| compound | case | method | volume per cation site [Å^3] | c/a |
|---|---|---|---|---|
| layered hexagonal AlN (constrained planar) with 41.7% of the cations replaced by Sc in complete columns along the c axis | stress-free, Al28Sc20N48 cell | r2SCAN+rVV10 | 22.43 | 1.261 |